DFT results

We ran MACE-MPA-0 (machine-learned potential) on Au4Ag2Pd3Sb3 [P3m1] and found that its V/N is 23.1 A^3/atom.
We ran PET-OMat-S (machine-learned potential) on orthorhombic Al$_5$Ag$_3$ [Amm2] (+1.5% uniaxial strain along [001]) and found that its V/N is 16.9 A^3/atom.